First-principles data

Q: What does r²SCAN-L give for SrAsH (space group R3m) ((0001) plane strained biaxially by -1.5%)?
A: The me* is 0.38 mₑ.